Simulation summary

## GaInSSe [R3m]
PBE+D3(BJ) results
remark: without LO-TO splitting
ω_max(Γ): 298 1/cm